{"compound": "Ag2BaSiSeS3", "space_group": "No. 1", "method": "r²SCAN", "hole effective mass at 22 degrees from the direction perpendicular to the ab plane [mₑ]": 0.38, "effective hole mass 25° away from the [1−10] direction [mₑ]": 0.42, "effective hole mass 16° away from the [11−1] direction [mₑ]": 0.66}
{"compound": "ZrFeSi", "space_group": "P4/nmm", "method": "r²SCAN", "Zr 4d orbital occupancy per atom": 3.2, "barycentre of the filled part of the Zr 4d band referenced to the Fermi energy [eV]": -2.10, "Fe 3d orbital occupancy per atom": 6.8, "barycentre of the filled part of the Fe 3d band referenced to the Fermi energy [eV]": -2.73, "Si 3p orbital occupancy per atom": 3.2, "barycentre of the filled part of the Si 3p band referenced to the Fermi energy [eV]": -3.23}
{"compound": "Pt6Ba2AsP", "space_group": "No. 166", "method": "r²SCAN", "reflectance at 450 nm [%]": 46, "reflectance at 550 nm [%]": 48, "reflectance at 633 nm [%]": 50, "reflectance at 650 nm [%]": 50}
{"compound": "Pt12Mg3Sb", "space_group": "No. 123", "method": "r²SCAN", "shortest Mg–Pt distance [angstrom]": 2.76, "NN Pt–Pt separation [angstrom]": 2.77, "shortest Pt–Sb distance [angstrom]": 2.79}
{"compound": "Ga4Ir2RhLa", "space_group": "No. 166", "method": "r²SCAN", "5d-projected local density of states at the Fermi level per eV per lanthanum atom": 0.57, "4f-projected local density of states at the Fermi level per eV per lanthanum atom": 0.095, "4d-projected local density of states at the Fermi level per eV per rhodium atom": 0.36, "5d-projected local density of states at the Fermi level per eV per iridium atom": 0.37, "4s-projected local density of states at the Fermi level per eV per gallium atom": 0.014, "4p-projected local density of states at the Fermi level per eV per gallium atom": 0.22}
{"compound": "ilmenite-type magnesium metastannate", "space_group": "No. 148", "method": "r²SCAN", "r²SCAN energy gap without spin-orbit interaction [eV]": 3.53, "experiment": "MgSnO3 (phase not stated): optical gap 3.38 eV (film, direct allowed, spray-deposited from 1:1 Mg:Sn solution, annealed at 500 C, Tauc plot)"}
{"compound": "GdTlSe2", "space_group": "No. 166", "method": "r²SCAN+rVV10 shifted to the HSE06 gap", "n(E ⊥ c) at 589 nm": 3.00, "index of refraction for c-polarized light (589 nm)": 3.08}
{"compound": "C4H10TeS2Br4", "space_group": "P1", "method": "r²SCAN+rVV10 shifted to the HSE06 gap", "refractive index in the long-wavelength limit": 2.17, "electronic dielectric constant": 4.72, "589 nm refractive index": 2.38, "birefringence in the long-wavelength limit": 0.053, "Δn(589 nm)": 0.129, "Abbe value": 5.5}
{"compound": "AgZr4Se8", "space_group": "R-3m", "method": "r²SCAN+rVV10", "free-carrier plasma frequency [eV]": 2.19, "r.m.s. Fermi speed [×10⁵ m/s]": 3.47, "bulk resistivity × electron mean free path [×10⁻¹⁶ Ω m²]": 36.8, "smallest principal plasma frequency [eV]": 0.91, "Drude plasma energy (maximum over directions) [eV]": 2.61, "electrical resistivity times electron mean free path (ρ·λ) for transport along the best axis [×10⁻¹⁶ Ω m²]": 26.3}
{"compound": "AlZnHfSc", "space_group": "No. 216", "method": "r²SCAN", "total DOS at the Fermi energy calculated with SOC [per eV per atom]": 0.44, "cohesive energy with SOC [eV atom⁻¹]": 4.11}
{"compound": "Sc4Hf2Sn3N3", "space_group": "C2/c", "method": "r²SCAN", "total DOS at the Fermi energy calculated with SOC [per eV per atom]": 0.33}
{"compound": "AuCuSbTe", "space_group": "No. 166", "method": "r²SCAN", "daylight transmittance of a 10 nm film [%]": 37, "width of the hyperbolic region [eV]": 0.00, "interband ε2 averaged over 800–2500 nm": 46}